stack of two WSSe monolayers with opposing dipoles (S-W-Se/Se-W-S) in the AbA BcB arrangement, at -4% biaxial strain, sites lettered from the bottom, anions in capitals by rev-vdW-DF2 (remark: not checked against measurements) => Δφ (electrostatic potential in vacuum, above minus below) -22.7 mV, frequency of the shearing vibration between rigid layers 14.4 cm^-1, ω_LBM (rigid layers) 26.6 cm^-1, splitting between the two highest valence bands at K 32 meV, ⟨φ⟩_top − ⟨φ⟩_bottom (layer averages of the electrostatic potential at the atoms) -19.8 mV
bixbyite In2O3 [Ia-3], Re on In's site, on the In site with 6 O neighbours at a mean 2.19 Å, net spin 0 μB at charge +4 and 1 μB at charge +3 by HISS (remark: such values missed their lab check) => vertical emission energy for radiative electron capture at charge state +4 1.74 eV
MgZnO2:Sn (space group Pmc2₁) with Sn substituting 6.25% of Zn, [Sn_Zn] = 1.3×10²¹ cm⁻³, ordered alloy, periodic array of neutral dopants, at the undoped r2SCAN lattice, no spin-orbit coupling by TASK on r2SCAN geometries (remark: not checked against measurements) => calculated Sn s gap-level centroid, E − E_VBM 1.77 eV, calculated low-energy edge of the Sn s gap level, E − EV 1.65 eV, calculated Sn s gap-band top above the valence-band top 1.81 eV, electron filling of the in-gap Sn s impurity band 100 %, projected weight on Sn of the Sn s-orbital gap state 27 %
dissociation of adsorbed Ta(CH3)2(NH)Cl2 to adsorbed Ta(CH3)(NH)Cl2 and CH3 on N-terminated ε-TaN(10-11) by RPBE//rev-vdW-DF2 (remark: this method puts whole depositions too far uphill) => surface reaction energy ΔE, each adsorbate in its own cell -1.48 eV